Computed values

Within HSE, Sb 3d5/2 core-level photoemission in ordered Ga₀.₅Al₀.₅Sb [P4̄m2, #115] is found to have a binding energy with respect to the top of the valence band of 524.77 eV. Within HSE06 with spin–orbit coupling, LaTe2 [Pma2] is found to have an undoped conductivity σ along lattice vector a divided by scattering time τ at 300 K of 18 ×10¹⁸ per Ω m s, an undoped conductivity σ along lattice vector a divided by scattering time τ at 600 K of 38 ×10¹⁸ per Ω m s, an undoped conductivity σ along lattice vector a divided by scattering time τ at 900 K of 60 ×10¹⁸ per Ω m s, a relaxation-time-normalized electrical conductivity of the undoped crystal parallel to the b axis at 300 K of 10 ×10¹⁸ per Ω m s, a relaxation-time-normalized electrical conductivity of the undoped crystal parallel to the b axis at 600 K of 22 ×10¹⁸ per Ω m s and a relaxation-time-normalized electrical conductivity of the undoped crystal parallel to the b axis at 900 K of 39 ×10¹⁸ per Ω m s. Within r²SCAN, NaBa₃TaO₆ [R3̄c, #167] is found to have an O c-axis RMS displacement at 298 K of 0.089 Å and a u_rms,⊥c(O, 298 K) of 0.098 Å. RbPrTe₄ [P4/nbm, #125] (evaluated at temperature T = 300 K) was studied in r²SCAN+rVV10, where its v_median of heat carriers along the axis of largest κ equals 1.4 km/s and its median τ of heat-carrying phonons along the κ_max direction equals 9.6 ps.